Calculated properties

m-hafnium oxide, W-Al pair (W$_{Hf}$–Al$_{Hf}$), charge -2, spin 3/2, about C1 symmetry, nucleus: O with 3 Hf at 2.14 to 2.27 Å and 1 W at 2.20 Å, 2.2 Å from the atom with the most spin
functional: PBEsol on HSE06 geometries
isotropic hyperfine interaction with the oxygen-17 nucleus: -2.00 MHz
anisotropic ¹⁷O hyperfine coupling constant b (A∥ = a + 2b): 1.68 MHz
¹⁷O nuclear quadrupole coupling e²Qq/h: -1.22 MHz
Voronoi spin population of the atom: 0.093 electrons

monoclinic zirconia (P2$_1$/c), Sc-Ge pair (Sc$_{Zr}$–Ge$_{Zr}$), charge 0, spin 1/2, about C1 symmetry, nucleus: O with 1 Ge at 1.86 Å and 1 Zr at 2.17 Å, with the most spin
functional: r²SCAN on HSE06 geometries
remark: a lower, rearranged state exists; in a test radical the isotropic part was over 25% off the all-electron value
isotropic hyperfine interaction with the oxygen-17 nucleus: -81.7 MHz
anisotropic ¹⁷O hyperfine coupling constant b (A∥ = a + 2b): -84.7 MHz

alpha-alumina, Ta in an interstitial position, charge +1, spin 1, about S6 symmetry, nucleus: O with 4 Al at 1.84 to 1.98 Å, 4.29 Å from the atom with the most spin, mean of 6 alike
functional: PBEsol on HSE06 geometries
isotropic hyperfine interaction with the oxygen-17 nucleus: -0.92 MHz
anisotropic ¹⁷O hyperfine coupling constant b (A∥ = a + 2b): -0.24 MHz
Voronoi spin population of the atom: 0.002 electrons